Simulation summary

We ran MACE-MPA-0+D3(BJ) (machine-learned potential) on SiSe₂ [P3̄m1, trigonal] (-3% [112̄0] uniaxial strain, lateral dimensions fixed) and found that its energy relative to the unstrained cell is 9.227 meV/atom and its uniaxial stress, positive in tension is -4.902 GPa.
When VClBr₃ [Pmn2₁, orthorhombic] is calculated with DFT-LDA, the net magnetic moment is 0.2 μB/atom.
We ran r2SCAN meta-GGA on MgHg₄S₅ [P3m1, trigonal] and found that its lattice constant a is 4.166 Å, its lattice constant c is 33.88 Å, its density is 6.438 g/cm³ and its mean distance to the nearest neighbour is 2.535 Å.
When Ga2Se2Te [I41md] (-1.5% biaxial strain in the (001) plane) is calculated with SOGGA, the hole mass (harmonic mean over directions) is 0.335 m_e, the energy relative to the unstrained cell is 2.794 meV/atom and the mean in-plane stress, positive in tension is -1.002 GPa.
We ran r2SCAN meta-GGA on WCrNi₆ [Pmm2, orthorhombic] (uniaxial strain ∥ [010]: -1%) and found that its theoretical band gap is 0.0 eV.
We ran GLLB-SC on NaCdI₃ [R3̄, rhombohedral] and found that its mean electron effective mass is 0.35 m_e.
When Fe₂Co [P3̄m1, trigonal] (-2.4% biaxial strain parallel to (0001)) is calculated with r2SCAN meta-GGA, the net magnetic moment is 2.4 μB/atom.
We ran EAM (force field) on FePd₂Ni₆ [C2/m, monoclinic] (remark: without LO-TO splitting) and found that its highest zone-center phonon frequency is 262 cm-1.
We ran DFT-LDA on C₁₀H₄Br₄N₂ [Cc, monoclinic] (under 4 GPa) (remark: doubtful) and found that its hole mass (harmonic mean over directions) is 5.070 m_e.
When CuHg₂AlTe₄ [Pmn2₁, orthorhombic] (-3% [100] uniaxial strain, lateral dimensions fixed) is calculated with DFT (PBEsol), the onset of strong absorption (10 per μm) is 1.740 eV, the reflectance at 589 nm is 40.51 %, the refractive index at 589 nm is 4.074, the extinction coefficient at 589 nm is 1.285, the refractive index at 193 nm is 1.320 and the extinction coefficient at 193 nm is 2.151.
We ran DFT (PBEsol) on Na2Al2As3 [P21/c] (-1.2% biaxial strain in the (010) plane) and found that its lowest optical phonon at the zone centre (negative if imaginary) is 33.12 cm⁻¹.
We ran SCAN on TaMoWReSe₈ [Pmm2, orthorhombic] (remark: doubtful: it includes the strain energy of another functional's geometry) and found that its formation energy is -0.5 eV/atom.
Experiment gives unstrained Cu2HgSnSe4 (tetragonal, I-42m) a band gap of 0.17 eV. We ran r2SCAN+D3(BJ) on stannite Cu2HgSnSe4 [I-42m] (-1.2% biaxial strain in the (001) plane) and found that its theoretical band gap is 0.0 eV.
When C₈H₆Se₂ [P2₁/c, monoclinic] (under 2 GPa) is calculated with DFT-LDA (remark: doubtful), the mean electron effective mass is 1.58 m_e.
When Hg2Mg3SSe4 [R3m] (+0.8% uniaxial strain along [0001]) is calculated with HSE06 hybrid DFT, the theoretical band gap is 1.0 eV.
When SnPt₂SeS₂ [C2/m, monoclinic] is calculated with DFT (PBEsol), the elastic Debye temperature is 186.9 K.